Simulation summary

At the harmonic transition-state theory on RPBE//rev-vdW-DF2 level, the reaction Ru(PhEt)(chd)* → Ru(chd)* + PhEt* on Ru(10-15) precovered with 5.9 O per nm² (1.69 nm² cell, PhEt: ethylbenzene, chd: 1,3-cyclohexadiene) (remark: the layer rearranges into a higher form than its reference, and a lower one may exist; the search may have missed a lower arrangement of the layer; may be too fast, as any rise to the separated fragments isn't counted) shows a log10 of the reactive sticking coefficient at 300 °C, neglecting site blocking by the layer of -8.5.
According to harmonic transition-state theory on r²SCAN+rVV10//rev-vdW-DF2, I abstraction from adsorbed SiI₃OCH(CH₂N(CH₃)₂)(CH₃), giving SiI₂OCH(CH₂N(CH₃)₂)(CH₃)* and I*, on Ni/Si-terminated NiSi(010) (axes b < a < c) (remark: the same calculation in rev-vdW-DF2 missed its lab check on barriers; it probably has a faster way to split) has a common logarithm of the reaction probability per molecule striking the surface from the gas at 300 °C of 0.0.
According to harmonic transition-state theory on r²SCAN+rVV10//rev-vdW-DF2, the elementary step MoOF₄* → MoF₄* + O* on CO-covered Mo(110) with 10.7 preadsorbed CO per nm² (cell cross-section 1.12 nm^2) (remark: the same calculation in rev-vdW-DF2 missed its lab check on clean surfaces' barriers; the barrier may be far too high, as the path may not begin at the reactant's lowest pose; the saddle has no imaginary mode on a rigid slab; any barrier to entering the layer is left out; may be too fast, as any rise to the separated fragments isn't counted) has a log10 of the reactive sticking coefficient at 300 °C, neglecting site blocking by the layer of 0.0.
According to harmonic transition-state theory on RPBE//rev-vdW-DF2, the elementary step HCOOH* → COOH* + H* on PF₃-covered Ir(111) with 2.9 preadsorbed PF₃ per nm² (cell cross-section 1.03 nm^2) (remark: any barrier to entering the layer is left out) has a log10 of the reactive sticking coefficient at 300 °C, neglecting site blocking by the layer of -10.8.